DFT results

We ran r2SCAN+U on Fr2NpO4 (I4/mmm) and found that its total magnetic moment per atom is 0.00 μ_B/atom. We ran r2SCAN on PtAgAu2 (P4/mmm) and found that its ε″ (interband, 0.5 eV) is 27, its ε″ (interband, 0.75 eV) is 19, its ε″ (interband, 1 eV) is 18, its ε″ (interband, 1.25 eV) is 18, its ε″ (interband, 1.5 eV) is 17 and its ε″ (interband, 2 eV) is 15.